Computed values

compound	system	functional	remark	adsorption energy difference from the bare surface (positive if weaker) [eV]
MoBr4 on Mo(110) with 3.6 preadsorbed C2H5 per nm²	1.12 nm² cell	rev-vdW-DF2	this method missed its lab check on clean surfaces; an adsorbed state may be short-lived; it may split as it lands	1.46
HI on the (0001) face of ruthenium precovered by N,N′-dimethylacetamidinate at 3.1 per nm²	1.59 nm² cell, Me-amd: N,N'-dimethylacetamidinate	rev-vdW-DF2	this method missed its lab check on clean surfaces; an adsorbed state may be short-lived; the clean surface's cell may differ in width; it binds differently on the clean surface	0.48
HCOOH adsorbed on the Ir(111) surface with 1.9 preadsorbed EtCp ligands per nm²	1.61 nm² cell	r2SCAN+rVV10//rev-vdW-DF2	the same calculation in rev-vdW-DF2 missed its lab check on clean surfaces; the clean surface's cell may differ in width; it binds differently on the clean surface	0.26
atomic H adsorbed on Si-terminated tetragonal MoSi2(112) precovered with 3.6 (Cp) per nm²	1.65 nm² cell	optB88-vdW//rev-vdW-DF2	the same calculation in rev-vdW-DF2 missed its lab check on clean surfaces; the search may have missed a lower arrangement of the layer; the clean surface's cell may differ in width	0.34
OH adsorbed on Rh(111) precovered with 1.9 (EtCp) per nm²	1.57 nm² cell	RPBE//rev-vdW-DF2	the same calculation in rev-vdW-DF2 missed its lab check on clean surfaces; the clean surface's cell may differ in width	-0.01